VCoGe [F-43m]
functional: DFT (PBEsol)
remark: doubtful
average electronic part of the relative permittivity: 28.41
long-wavelength refractive index n<sub>∞</sub> averaged over polarisation directions: 5.330

HfSnO<sub>4</sub> [Pnc2, no. 30]
functional: r2SCAN meta-GGA
average electronic part of the relative permittivity: 4.261
long-wavelength refractive index n<sub>∞</sub> averaged over polarisation directions: 2.064

TlGa<sub>4</sub>AlP<sub>6</sub> [P3m1, no. 156]
functional: DFT (PBEsol)
remark: doubtful
average electronic part of the relative permittivity: 11.27
long-wavelength refractive index n<sub>∞</sub> averaged over polarisation directions: 3.358

Cs<sub>2</sub>InCl<sub>5</sub> [I4mm, no. 107]
functional: HLE16
average electronic part of the relative permittivity: 2.161
long-wavelength refractive index n<sub>∞</sub> averaged over polarisation directions: 1.470
optical anisotropy Δn (n<sub>e</sub> − n<sub>o</sub>): -0.033

Li<sub>2</sub>ClBr [P-4m2, no. 115]
functional: DFT-LDA
average electronic part of the relative permittivity: 2.713
long-wavelength refractive index n<sub>∞</sub> averaged over polarisation directions: 1.647
optical anisotropy Δn (n<sub>e</sub> − n<sub>o</sub>): -0.002

Ge4S2SeTe [Cm]
functional: HLE16
remark: doubtful
average electronic part of the relative permittivity: 22.22
long-wavelength refractive index n<sub>∞</sub> averaged over polarisation directions: 4.714

cubic strontium chloride
functional: DFT (PBEsol)
average electronic part of the relative permittivity: 3.017
long-wavelength refractive index n<sub>∞</sub> averaged over polarisation directions: 1.737
optical anisotropy Δn (n<sub>e</sub> − n<sub>o</sub>): 0.000
lab value: electronic permittivity = 2.86 (single crystal, 300 K, from classical oscillator fit to measured reflectivity, far-infrared reflectivity), refractive index = 1.6

ZnSiAs2 [Pna21]
functional: r2SCAN meta-GGA
average electronic part of the relative permittivity: 10.66
long-wavelength refractive index n<sub>∞</sub> averaged over polarisation directions: 3.265
lab value: ZnSiAs2 (I-42d): electronic permittivity = 10.475 (along c); ZnSiAs2 (chalcopyrite, I-42d): refractive index = 3.19 (at 10600 nm)

BeInAlTeSe<sub>3</sub> [P1, no. 1], at 1.5 GPa
functional: DFT (PBEsol)
remark: doubtful
average electronic part of the relative permittivity: 7.897
long-wavelength refractive index n<sub>∞</sub> averaged over polarisation directions: 2.810

indium oxyfluoride (InOF) [P2<sub>1</sub>/c, no. 14]
functional: r²SCAN+D4
remark: doubtful
average electronic part of the relative permittivity: 3.492
long-wavelength refractive index n<sub>∞</sub> averaged over polarisation directions: 1.869

RbLiI<sub>2</sub> [Immm, no. 71]
functional: r2SCAN meta-GGA
average electronic part of the relative permittivity: 2.906
long-wavelength refractive index n<sub>∞</sub> averaged over polarisation directions: 1.705

Ac4N2Se2O [Cm]
functional: DFT (PBEsol)
average electronic part of the relative permittivity: 6.185
long-wavelength refractive index n<sub>∞</sub> averaged over polarisation directions: 2.487

BaLa<sub>2</sub>HfO<sub>6</sub> [R3, no. 146]
functional: DFT (PBEsol)
average electronic part of the relative permittivity: 4.431
long-wavelength refractive index n<sub>∞</sub> averaged over polarisation directions: 2.105
optical anisotropy Δn (n<sub>e</sub> − n<sub>o</sub>): -0.067

Cs<sub>3</sub>NaMoWO<sub>8</sub> [P3m1, no. 156], -0.5% biaxial strain in the (0001) plane
functional: r²SCAN+D3(BJ)-ATM
average electronic part of the relative permittivity: 2.739
long-wavelength refractive index n<sub>∞</sub> averaged over polarisation directions: 1.655
optical anisotropy Δn (n<sub>e</sub> − n<sub>o</sub>): 0.031

Pb<sub>2</sub>SeS<sub>3</sub> [Pm, no. 6]
functional: DFT (PBEsol)
remark: doubtful
average electronic part of the relative permittivity: 11.70
long-wavelength refractive index n<sub>∞</sub> averaged over polarisation directions: 3.420

SrCaHgF<sub>6</sub> [Imm2, no. 44]
functional: r²SCAN+D4
average electronic part of the relative permittivity: 2.510
long-wavelength refractive index n<sub>∞</sub> averaged over polarisation directions: 1.584

MgCd2HgS4 [Pm], -1.2% uniaxial strain along [001]
functional: DFT (PBEsol)
remark: doubtful
average electronic part of the relative permittivity: 6.285
long-wavelength refractive index n<sub>∞</sub> averaged over polarisation directions: 2.507

Cd2AlPO2 [Cmc21]
functional: r2SCAN meta-GGA
remark: doubtful
average electronic part of the relative permittivity: 6.263
long-wavelength refractive index n<sub>∞</sub> averaged over polarisation directions: 2.503

Sc<sub>3</sub>CuO<sub>6</sub> [P-1, no. 2]
functional: r2SCAN meta-GGA
remark: doubtful
average electronic part of the relative permittivity: 6.071
long-wavelength refractive index n<sub>∞</sub> averaged over polarisation directions: 2.464

Cs<sub>2</sub>Pb<sub>2</sub>I<sub>5</sub>Br [Amm2, no. 38]
functional: r2SCAN meta-GGA
average electronic part of the relative permittivity: 4.812
long-wavelength refractive index n<sub>∞</sub> averaged over polarisation directions: 2.194

Zn<sub>3</sub>S<sub>2</sub>Te [I-4m2, no. 119]
functional: DFT (PBEsol)
remark: doubtful
average electronic part of the relative permittivity: 7.239
average κ<sub>L</sub> at room temperature: 12.04 W m-1 K-1
lattice thermal conductivity κ<sub>⊥</sub> (normal to c) at room temperature: 13.93 W m-1 K-1
directionally averaged lattice thermal conductivity at room temperature without isotope scattering: 12.70 W m-1 K-1
long-wavelength refractive index n<sub>∞</sub> averaged over polarisation directions: 2.691

Zn<sub>4</sub>S<sub>2</sub>SeTe [Pm, no. 6]
functional: r2SCAN meta-GGA
average electronic part of the relative permittivity: 6.256
long-wavelength refractive index n<sub>∞</sub> averaged over polarisation directions: 2.501

Ca2SeS2 [C2/m]
functional: DFT (PBEsol)
remark: doubtful
average electronic part of the relative permittivity: 7.525
long-wavelength refractive index n<sub>∞</sub> averaged over polarisation directions: 2.743

NaCa<sub>2</sub>PO [P4/mmm, no. 123]
functional: DFT (PBEsol)
remark: doubtful
average electronic part of the relative permittivity: 7.495
long-wavelength refractive index n<sub>∞</sub> averaged over polarisation directions: 2.738